First-principles data

With PBEsol, we obtain for a 5-atom In cluster on Rh(111) (lowest flat-lying form) a minimum In–In distance within the cluster of 3.03 Å, a min. distance to a surface rhodium atom of 2.64 Å, a net Bader charge of the cluster of 1.70 e, a cluster net spin magnetic moment from Hirshfeld analysis of 0.0 μ_B and an adhesion energy of the cluster to the support, without cluster relaxation energy (positive = attractive) of 12.10 eV.